Calculated properties

[DFT (r2SCAN)] ZrSc2N3 [Immm], (105) facet: surface energy = 1.82 J/m²
[the study of doping limits (r2SCAN, against HSE06's band edges)] sphalerite-type cadmium selenide: p-type doping limit above the valence-band top = -0.16 eV, n-type doping limit below the conduction-band bottom = -1.00 eV, lower doping limit = -1.00 eV
[DFT (r2SCAN)] Pt2MnSc [Fm-3m], elements: metals: energy of the cheapest swap of two unlike atoms = 0.23 eV
[r2SCAN+rVV10] Rb2TeSe4 [C2/m], (310) facet: surface energy = 0.34 J/m²